Formula; Method; Remark; Result
SiFI2(ads) → SiFI(ads) + I(ads) on Si-terminated tetragonal MoSi2(112); rev-vdW-DF2; -; "Si-I distance in the transition state (breaking bond) 3.08 Å; magnitude of the transition state's imaginary frequency (rigid slab) 12 cm-1; net Bader charge on the adsorbate in the transition state -0.44 e; zero-point correction to the forward barrier -0.01 eV"
the reaction SiF2I2* → SiF2I* + I* on Si-terminated tetragonal WSi2(112); rev-vdW-DF2; -; "Si-I distance in the transition state (breaking bond) 2.49 Å; magnitude of the transition state's imaginary frequency (rigid slab) 79 cm-1; net Bader charge on the adsorbate in the transition state -0.17 e; zero-point correction to the forward barrier -0.02 eV"
decomposition of surface-bound SiI to I* and Si* on Si-terminated CoSi2 (111); rev-vdW-DF2; -; "Si-I distance in the transition state (breaking bond) 3.38 Å; magnitude of the transition state's imaginary frequency (rigid slab) 103 cm-1; net Bader charge on the adsorbate in the transition state -0.12 e; zero-point correction to the forward barrier -0.02 eV"
decomposition SiCl3I* → SiCl3* + I* over Si-terminated PtSi(011), indexed with b < a < c; rev-vdW-DF2; -; "Si-I distance in the transition state (breaking bond) 2.56 Å; magnitude of the transition state's imaginary frequency (rigid slab) 119 cm-1; net Bader charge on the adsorbate in the transition state -0.01 e; zero-point correction to the forward barrier -0.02 eV"
SiFI(a) → SiF(a) + I(a) step on the C49-TiSi2(021) slab terminated by Si (bulk cell with a < c < b); rev-vdW-DF2; "the saddle has no imaginary mode on a rigid slab; the surface itself rearranges; the barrier may be too low, as DFT didn't follow the whole path"; "Si-I distance in the transition state (breaking bond) 2.93 Å; net Bader charge on the adsorbate in the transition state -0.50 e; zero-point correction to the forward barrier -0.02 eV"
splitting of chemisorbed SiClI into adsorbed SiCl and an iodine adatom on Si-terminated NbSi2(10-12); rev-vdW-DF2; "the saddle has no imaginary mode on a rigid slab; the surface itself rearranges"; "Si-I distance in the transition state (breaking bond) 3.04 Å; net Bader charge on the adsorbate in the transition state -0.42 e; zero-point correction to the forward barrier 0.00 eV"